Simulation summary

| compound | symmetry | case | method | remark | result |
|---|---|---|---|---|---|
| Al_Zr–V_O complex at the 180° (010) domain wall in orthorhombic Pca2_1 ZrO₂ | - | tetragonal mode preserved across the wall, polar layers in registry, charge state +1, defect pair at (0, 0, 0) and (0.25, -0.25, -0.25) in the nonpolar parent cell, 3-fold coordinated O site, one pair per 54 Å² of wall, wall motion with O remaining inside its cation tetrahedron | r2SCAN on r2SCAN+rVV10 geometries | not checked against measurements; the wall slides freely from some places; uncorrected for its images' field, which can attract the wall | largest overall uphill energy for the domain wall to get past the defect, easier of the two directions 0.372 eV; overall migration barrier of the domain wall past the defect in the harder direction 0.524 eV |
| monoclinic zirconium(IV) oxide | - | Li-for-Zr substitution, charge -2, spin 1/2, about C1 symmetry, nucleus: O with 2 Zr at 2.17 to 2.23 Å and 1 Li at 2.18 Å, with the most spin | PBEsol on HSE06 geometries | this charge is never the stable one | ¹⁷O hyperfine coupling (Axx + Ayy + Azz)/3 -21.6 MHz; ¹⁷O dipolar hyperfine coupling T (A∥ = a_iso + 2T) -97.8 MHz; electric quadrupole interaction constant eQV_zz/h of O-17 -11.3 MHz; integrated spin magnetization in the atom's Voronoi volume 0.681 electrons |
| 4H-carborundum | - | Sc-for-Si substitution, 4H, Si(k) site, q = -1 | r2SCAN + T-matrix | not checked against measurements; the defect's scattering is probably a little low; a charged defect's resonance can depend on the cell's size | minimum resonant phonon-scattering frequency, sharp or broad, from the phase shifts δ(ω) 5.6 THz |
| wurtzite ZnO | P63mc | Ag on Zn's site next to In on Zn's site, charge +1, spin 1/2, about C1 symmetry, nucleus: Zn with 4 O at 1.95 to 1.99 Å, 3.05 Å from the atom with the most spin | HSE06 | the sign means little, as η is near 1 | ⁶⁷Zn quadrupolar coupling constant CQ -7.02 MHz; asymmetry parameter η 0.92 |
| reaction of Co(CH₂CHCH₂)(CO)₃(g) with 6 H₂O(g) to give Co(s), 3 CO₂(g), 3 CO(g) and 17/2 H₂(g) | - | - | ωB97M(2) with measured sublimation enthalpies | the same calculation in ωB97M-V missed its lab check | 298 K reaction enthalpy 5.90 eV |
| (3OH + H₂O)/GaN(0001) with one adsorbate on each top-layer Ga | - | Si atom (in Cl5Si2; bonded to 3 Cl and Si) of the adsorbed product of the step O-H* + Si2Cl6 → O-Si(SiCl3)Cl2* + HCl (SiCl3 = trichlorosilyl), adsorbed at an areal density of 0.95/nm² | HSE06 ΔSCF on r2SCAN+rVV10 geometries | not checked against measurements; the slab has an unscreened polarization field; the surface is metastable, as it has a lower form; the product may have lower forms | chemical shift ΔEb of the silicon 2p3/2 binding energy relative to silicon bonded to 3 chlorine atoms and to silicon in Si₂Cl₆ vapour -1.67 eV |
| amorphous oxide of In and Ga in the atomic ratio 1:5 | - | Ga atom (neighbours O at 1.85, 1.91, 1.92, 1.93 and 2.11 Å; nearest metal Ga at 2.82 Å; 4.23 Å from the defect) at an O vacancy (charge +1; the missing O was bonded to 1 In and 2 Ga; nearest metals In at 2.1 Å, Ga at 2.2 Å, Ga at 2.4 Å, Ga at 2.8 Å and Ga at 2.8 Å) | r2SCAN | a learned potential made the glass; this form is never the stable one in HSE06 | atomic s spin population ρs in the PAW sphere 0.003 electrons; p component of the local spin magnetization in the PAW sphere 0.001 electrons; atomic d spin population ρd within the PAW radius 0.001 electrons |
| amino-functionalized (001) facet of monoclinic-phase HfO₂, carrying 3.8 NH₂ bridges and 3.8 OH bridges per nm² | - | surface Hf atom (bonded to 5 O and N, and to O of the adsorbate; 1.3 Å below the adsorbate-free surface's top heavy atom) beside reacted W(CO)6 (turned into C6H2NO6W (with NH2 from the slab, on Hf)), adsorbed at an areal density of 0.95/nm² | PBEsol ΔSCF on r2SCAN+rVV10 geometries | its lab check passed, but had no case like this; the surface is metastable, as it has a lower form; other products may be lower; less sure for a transition metal in a compound | Hf 4f7/2 core-level shift with respect to the substrate line -0.14 eV |
| clean β-Si₃N₄(0001) surface | - | N atom (bonded to 2 C and Sn, and to Si of the surface; one of 2 alike) of intact adsorbed Sn(NMe2)4, adsorbed at an areal density of 0.67/nm² | HSE06 ΔSCF on r2SCAN+rVV10 geometries | its lab check passed, but had no case like this; the surface is metastable, as it has a lower form | BE(N 1s) relative to E_vac of the surface prior to adsorption (single-line experimental calibration) 405.09 eV; N 1s core-level shift with respect to the substrate line 2.43 eV |
| hydrogen-terminated germanium (111) with one Ge-H bond per top-layer atom | - | etch step (*Ge)3GeBr + HBr(g) → (*Ge)2GeBr2 + *GeH (HBr breaking the Ge-Ge back bond), periodic slab with a lateral area of 1.25 nm² | r2SCAN+rVV10 | - | change in surface-normal dipole per cell at the TS vs. the pre-reaction surface (outward positive) -0.40 e Å; Hirshfeld charge on the reacting Br atom at the transition state -0.27 e; Hirshfeld charge on the reacting H atom at the transition state -0.05 e; change in outward dipole moment per cell from the initial surface to the adsorbed products -0.13 e Å |
| HfF4(100) with one added HfF4 unit | - | reaction Hf(HCOO)2* + F* + HCOOH(g) → Hf(HCOO)3* + HF(g) at the added Hf atom (originally bonded to 6 F), 1.52 nm² cell | rev-vdW-DF2//r2SCAN+rVV10 | not checked against measurements | reaction energy of the ligand uptake step -0.15 eV |
| NiSi | Pnma | Ca migration by the vacancy mechanism, on Si's site, paired with a vacancy of Si, axes b < a < c | RPBE on r2SCAN geometries | not checked against measurements; an upper bound; activation energies built on it missed their lab check | migration energy along [010] 1.44 eV; upper bound on the barrier to 3D long-range migration, Em 1.58 eV; E_saddle,max (solute hops) − E_min (solute–vacancy pair) 1.15 eV |
| amorphous In-Ga-Zn-O (In:Ga:Zn = 2:1:1) | - | O atom (bonded to 2 In and 2 Ga; to 1 In and 2 Ga without the defect; 2.59 Å from the defect) at an O vacancy with one H 2.3 Å away (charge -1; as H on metal; the missing O was bonded to 1 In and 2 Ga; the metals nearest to the vacant site are Ga at 1.7 Å, In at 1.7 Å, Ga at 2.2 Å, Zn at 3.2 Å and In at 3.2 Å) | HSE06 on r2SCAN geometries | such values missed their lab check; a learned potential made the glass; it may ionize in a larger cell; metals trap two of the electrons, and in HSE06 such forms are almost never as stable as charge +1; the sign means little, as η is near 1 | ¹⁷O NMR quadrupolar coupling parameter C_Q 3.04 MHz |
| cubic Mo₃Si (trimolybdenum silicide) | Pm-3n, no. 223 | Na diffusing interstitially | optB86b-vdW on r2SCAN geometries | not checked against measurements | migration barrier in all three dimensions 0.53 eV; formation energy of the highest transition state for Na migration, referenced to bulk Na 9.82 eV |
| additional hafnium atom in the amorphous TaC matrix | - | atom relaxed after insertion at the largest voids, unweighted mean over sites | RPBE on r2SCAN geometries | the same calculation in r2SCAN missed its lab check; a learned potential made the glass; the glass settled further at some sites; single hops understate the barrier to diffusion | smallest single-jump activation barrier 1.92 eV; E_sol at the saddle point of the easiest hop, referenced to bulk Hf 0.19 eV |
| transition state for gas-phase ligand exchange between Ta(CH₃)₃Cl₂ and SiCl(CH₃)₃ to give Ta(CH₃)₂Cl₃ and Si(CH₃)₄ | - | on the singlet potential energy surface | ωB97X-D3(BJ) | - | forming Si–C bond length 2.40 Å; Mayer bond index for the forming Si-C bond 0.39 |
| subsurface interstitial H under the Ti(0001) surface | - | 1.9 H atoms/nm², most stable site 2.15 to 4.3 Å deep | rev-vdW-DF2 | magnetic, but relaxed without spin | largest atomic displacement in the host lattice 0.07 Å; host strain energy E_strain 0.04 eV |
| reaction 1/2 [Cu(Me-amd)]2(g) → Cu(s) + 1/2 HMe-amd(g) + 1/2 CH3NC(CH3)NCH2(g) | - | HMe-amd: N,N'-dimethylacetamidine, Me-amd: N,N'-dimethylacetamidinate | ωB97M-V with measured sublimation enthalpies | this method missed its lab check | 298 K reaction enthalpy 0.08 eV |
| amorphous In-Ga-Zn oxide (In:Ga:Zn = 1:4:1) | - | O atom (neighbours Ga at 1.77 Å (which has 4 O), Zn at 1.89 Å (3 O), Zn at 1.97 Å (4 O); 2.94 Å from the defect) at an O vacancy (charge +2; the missing O was bonded to 3 Ga; nearest metals Ga at 2.3 Å, Ga at 2.3 Å, Ga at 2.9 Å, Zn at 3.0 Å and Ga at 3.0 Å) | r2SCAN ΔSCF | not checked against measurements; a learned potential made the glass; includes a lasting rearrangement of the glass; without the cell's charged background, about 0.2 eV higher per unit of positive charge | O 1s binding energy relative to the average for oxygen in the defect-free film 0.23 eV |
| reaction CoCp(CO)2* → Co(cyclo[CCHCHCHCH])(CO)2* + H* on Co/Si-terminated CoSi(100) precovered with 6.4 Cl per nm² | - | simulation cell of 1.56 nm² in the surface plane | harmonic transition-state theory on RPBE//rev-vdW-DF2 | the surface itself rearranges; the layer rearranges into a higher form than its reference, and a lower one may exist; may be too fast, as any rise to the separated fragments isn't counted; the reactant is unbound in this method, so this means little | log10(k1/s⁻¹), forward step, T = 200 °C 3.4; log10(k1/s⁻¹), forward step, T = 300 °C 5.0; log10(k1/s⁻¹), forward step, T = 400 °C 6.2 |
| ZnSe (space group F-43m) doped with Ga to 1.4×10²¹ cm⁻³ (6.25% substitution of Zn) | - | without spin-orbit coupling, periodic arrangement of neutral dopant atoms, undoped bulk r2SCAN cell dimensions | HSE06 on r2SCAN geometries | not checked against measurements; unreliable, as the coarse k-mesh may polarize the carriers falsely; its carriers are neither clearly free nor bound | spin splitting at the top of the valence band (E_minority − E_majority) 0.034 eV |
| Al(N(CH3)2)Cl adsorbed on Al/Cu-terminated η2-CuAl(001) (axes b < c < a) | - | - | rev-vdW-DF2 | - | d(Al_ads–Cu_surf), shortest 2.56 Å; nearest-neighbour distance from adsorbate Al to surface Al 2.67 Å; d(N_ads–Al_surf), shortest 1.99 Å; aluminum–nitrogen bond length in the adsorbate 1.97 Å; carbon–nitrogen bond length in the adsorbate 1.49 Å; aluminum–chlorine bond length in the adsorbate 2.16 Å |
| zinc-blende indium monophosphide | F-43m, no. 216 | Fe-for-In substitution, charge -1, spin 2, about D2d symmetry, nucleus: In with 4 P at 2.56 Å, 8.34 Å from the atom with the most spin, mean of 8 alike | DD-PBE0 on HSE06 geometries | - | integrated spin magnetization in the atom's Voronoi volume 0.001 electrons |
| orthorhombic RhSi (rhodium monosilicide) | Pnma, no. 62 | interstitial Fe | optB86b-vdW on r2SCAN geometries | not checked against measurements | heat of solution of Fe from bulk iron 1.98 eV |